Computed values

a-SiO2 (4.1 OH/nm²), reaction O-[C8H11O2Si]* + HfCp(NMe2)3 → O-Hf(C5H5)(NMe2)2* + [C8H11O2Si]NMe2 (HfCp(NMe2)3 = (cyclopentadienyl)tris(dimethylamido)hafnium) at a full inhibitor layer of trimethoxy(phenyl)silane (bound by SiPh(OMe)3 + H* → SiC8H11O2* + CH4O; 2.1 per nm²), in-plane cell area 1.45 nm² by r²SCAN+rVV10 (remark: one patch of a glass that a learned potential made; the slab has a lower form) -> Bader charge of the reacting O atom at the transition state -1.67 e, Bader charge of the reacting Si atom at the transition state 3.20 e, Bader charge of the reacting Hf atom at the transition state 2.34 e, Bader charge of the reacting N atom at the transition state -1.23 e